## orthorhombic CsMgVF₆ (Imma)
r2SCAN+U results
magnetization M: 0.00 Bohr magnetons per atom

## Cs2La3YCl14 (Cmcm)
DFT (r2SCAN) results
magnetization M: 0.00 Bohr magnetons per atom

## tetragonal URhGa₅ (P4/mmm)
DFT (r2SCAN) results
E_f: -0.55 eV atom⁻¹

## cubic TaReTe (F-43m)
DFT (r2SCAN) results
volumetric mass density: 13.58 g/cm^3
cohesive energy per atom: 5.82 eV atom⁻¹
DOS at EF: 0.06 per eV per atom

## tetragonal NaMg₂NiH₅ (I4/mcm)
DFT (r2SCAN) results
magnetization M: 0.00 Bohr magnetons per atom

## tetragonal Mg₂Ni₄PtO₈ (I4/mmm)
r2SCAN+U results
maximum altermagnetic spin splitting: 0.48 eV
average altermagnetic spin splitting: 0.074 eV
altermagnetic (AM) stabilisation energy ΔE = min(E_non-AM) − min(EAM): 30.6 meV per magnetic atom

## tetragonal FeReO₄ (I4₁md)
r2SCAN+U results
E_f: -1.72 eV atom⁻¹

## NiFeVO5 (C2/c)
DFT (r2SCAN) results
volume per atom: 11.8 Å^3/atom

## trigonal Li₂ThN₂ (P-3m1), gap: HSE06, wavelength: 589, thickness: 500
DFT (r2SCAN) results
theoretical Kane energy parameter of the lowest vertical band-to-band transition: 0.38 eV

## cadmium thiogallate (CdGa₂S₄)
DFT (PBE) results
E_f: -0.70 eV atom⁻¹

## monoclinic BaThBr₆ (C2/m)
hybrid DFT (HSE06) results
theoretical minimum direct band gap: 4.30 eV

## monoclinic Li₂Mg₂GeO₅ (P2₁)
DFT (r2SCAN) results
volumetric mass density: 3.23 g/cm^3
signed distance to the hull of all other phases (positive above): 40 meV per atom
cohesive energy per atom: 4.91 eV atom⁻¹

## tetragonal CsOsO₄ (I4₁/a)
DFT (r2SCAN) results
maximum local magnetic moment: 0.30 μ_B
μ0M: 0.00 T
magnetic energy difference ΔE = E_other − EFM (lowest-energy other order): -2 meV per magnetic atom

## orthorhombic scandium oxyfluoride (Pca2₁)
HSE06+D3 results
magnetization M: 0.00 Bohr magnetons per atom

## tetragonal CuCdPd₂O₄ (P4₂/mmc)
DFT (r2SCAN) results
volumetric mass density: 8.18 g/cm^3
signed distance to the hull of all other phases (positive above): 33 meV per atom
cohesive energy per atom: 3.85 eV atom⁻¹
DOS at EF: 0.21 per eV per atom

## La2IrSi (Pmc21)
DFT (r2SCAN) results
E_f: -0.83 eV atom⁻¹

## orthorhombic In₂CrTe₃S (Pmmn)
DFT (r2SCAN) results
magnetization M: 0.00 Bohr magnetons per atom

## tetragonal ordered BaZnSb₁.₅As₀.₅ (I4mm)
r2SCAN+rVV10 results
theoretical band gap Eg: 0.00 eV

## orthorhombic LiCl·H₂O (Pmm2)
r2SCAN+rVV10 results
volumetric mass density: 1.75 g/cm^3
signed distance to the hull of all other phases (positive above): 33 meV per atom
cohesive energy per atom: 3.57 eV atom⁻¹
lab value: LiCl(H2O) (tetragonal): density = 1.73 g/cm³

## UCu2Ge2 (I4/mmm)
DFT (PBE) results
volumetric mass density: 9.94 g/cm^3
signed distance to the hull of all other phases (positive above): 1 meV per atom
cohesive energy per atom: 4.34 eV atom⁻¹
DOS at EF: 1.21 per eV per atom

## zircon-type yttrium arsenate (I4₁/amd)
DFT (r2SCAN) results
elastic shear modulus: 60 GPa
tensile modulus: 156 GPa

## monoclinic YOsIrB₂ (C2/c)
DFT (r2SCAN) results
bulk modulus K: 209 GPa

## orthorhombic LaAu₃ (Cmcm)
DFT (r2SCAN) results
bulk modulus K: 100 GPa

## tetragonal TmNi₄Be₄ (I4/mmm)
DFT (PBE) results
E_f: -0.40 eV atom⁻¹

## LaCdPO (R-3m)
hybrid DFT (HSE06) results
volume per atom: 20.3 Å^3/atom

## orthorhombic Cs₂PtIrO₄ (Amm2)
DFT (r2SCAN) results
volumetric mass density: 5.98 g/cm^3
cohesive energy per atom: 4.27 eV atom⁻¹

## hexagonal cesium lithium sulfate (P6₃), gap: HSE06, wavelength: 589, thickness: 500
r2SCAN with independent particles and HSE06's gap, where absorption reaches 1 per μm results
absorption onset (α = 1 μm⁻¹): 8.46 eV

## Sr2SbTe (C2/m)
DFT (r2SCAN) results
magnetization M: 0.00 Bohr magnetons per atom

## orthorhombic Ag₃TaS₄ (Pmn2₁)
hybrid DFT (HSE06) results
theoretical minimum direct band gap: 2.54 eV

## Cs2Tl2IrO4 (C2/m)
r2SCAN+rVV10 results
volume per atom: 22.4 Å^3/atom

## rhombohedral KCaCuF₆ (R-3m)
DFT (r2SCAN) results
volume per atom: 15.6 Å^3/atom

## tetragonal Ni₆SnS₂ (I4mm)
DFT (r2SCAN) results
E_f: -0.26 eV atom⁻¹